r2SCAN run on BaMgCuSn₂ (I-4m2, no. 119) finished: Mg quadrupolar coupling constant CQ (absolute value) = 3.51 MHz, highest Mg NQR frequency = 1.05 MHz, electric field gradient (EFG) Vzz at copper nuclei = -0.69 ×10²¹ V/m², η of the EFG at Cu = 0.00, Cu quadrupolar coupling constant CQ (absolute value) = 3.65 MHz, highest Cu NQR frequency = 1.82 MHz
r2SCAN run on La₂MnNi₂ (Immm, no. 71) finished: Mn quadrupolar coupling constant CQ (absolute value) = 58.9 MHz, highest Mn NQR frequency = 16.0 MHz, electric field gradient (EFG) Vzz at nickel nuclei = 4.45 ×10²¹ V/m², η of the EFG at Ni = 0.02, Ni quadrupolar coupling constant CQ (absolute value) = 17.4 MHz, highest Ni NQR frequency = 8.72 MHz
r²SCAN+rVV10 run on RbTaOBr₂Cl₂ (C2, no. 5) finished: Ta quadrupolar coupling constant CQ (absolute value) = 3931 MHz, highest Ta NQR frequency = 841 MHz, electric field gradient (EFG) Vzz at oxygen nuclei = -0.83 ×10²¹ V/m², η of the EFG at O = 0.85, O quadrupolar coupling constant CQ (absolute value) = 0.512 MHz, highest O NQR frequency = 0.139 MHz
r2SCAN run on La₅Ge₂Bi (I4/mcm, no. 140) finished: Bi quadrupolar coupling constant CQ (absolute value) = 13.6 MHz, highest Bi NQR frequency = 2.27 MHz
r2SCAN run on La2Pd2Pt (Immm) finished: Pd quadrupolar coupling constant CQ (absolute value) = 294 MHz, highest Pd NQR frequency = 87.8 MHz
r2SCAN run on La₂CoCuC (P4/mmm, no. 123) finished: Co quadrupolar coupling constant CQ (absolute value) = 89.8 MHz, highest Co NQR frequency = 19.2 MHz, electric field gradient (EFG) Vzz at copper nuclei = -0.51 ×10²¹ V/m², η of the EFG at Cu = 0.00, Cu quadrupolar coupling constant CQ (absolute value) = 2.74 MHz, highest Cu NQR frequency = 1.37 MHz
r2SCAN run on ScCoRu (Imma, no. 74) finished: Co quadrupolar coupling constant CQ (absolute value) = 17.0 MHz, highest Co NQR frequency = 3.33 MHz, electric field gradient (EFG) Vzz at ruthenium nuclei = -2.02 ×10²¹ V/m², η of the EFG at Ru = 0.95, Ru quadrupolar coupling constant CQ (absolute value) = 22.5 MHz, highest Ru NQR frequency = 6.00 MHz
r2SCAN run on Ba₂PdRuO₆ (I4/m, no. 87) finished: Ru quadrupolar coupling constant CQ (absolute value) = 53.5 MHz, highest Ru NQR frequency = 16.0 MHz